At the DFT (PBEsol) level, Co3NiAg2Al15 (Cm) shows a ΔEf of -0.14 eV atom⁻¹. According to DFT (r2SCAN), LaIrZn (Pnma) has a ΔEf of -0.67 eV atom⁻¹. At the WC level, RbCuF3 (I4/mcm) (remark: doubtful: it includes the strain energy of another functional's geometry) shows a ΔEf of -2.05 eV atom⁻¹. At the DFT (LDA) level, RbAlO2 (I-42d) (remark: doubtful: it includes the strain energy of another functional's geometry) shows a ΔEf of -2.85 eV atom⁻¹. At the r2SCAN+D3(BJ) level, monoclinic ordered Sr0.5Ca2.5Ga2P4 (C2) (remark: doubtful: it includes the strain energy of another functional's geometry) shows a ΔEf of -1.04 eV atom⁻¹. At the DFT (PBEsol) level, La3Pd2Au3 (Cmcm) shows a ΔEf of -0.81 eV atom⁻¹. At the rev-vdW-DF2 level, BiIn2SbTe6 (Pm) shows a ΔEf of -0.21 eV atom⁻¹. According to rVV10, monoclinic ordered MoS0.5SeTe0.5 (C2/m) has a ΔEf of -0.56 eV atom⁻¹.